Simulation summary

Within HISS, the (V_O–In_Hf) defect complex in monoclinic HfO2 (space group P21/c, no. 14) (on the O site with 3 Hf neighbours at a mean 2.08 Å, net spin 0 μB at charge -1 and 1 μB at charge -2) is found to have a ΔQ (-1/-2) of 2.34 amu^½ Å and a ΔR_max between charge states -1 and -2 of 0.14 Å.
Zr_Si in quartz (SiO2) (space group P3221, no. 154) (net spin 0 μB at charge 0 and 1 μB at charge -1) was studied in DFT (r2SCAN) (remark: the same atoms are lower as another defect), where its ΔQ (0/-1) equals 4.63 amu^½ Å and its ΔR_max between charge states 0 and -1 equals 0.53 Å.
Within DD-r²SCAN, Fe_i in 4H-SiC (space group P63mc, no. 186) (net spin 1 μB at charge -1 and 0 μB at charge -2) is found to have a ΔQ (-1/-2) of 0.77 amu^½ Å and a ΔR_max between charge states -1 and -2 of 0.06 Å.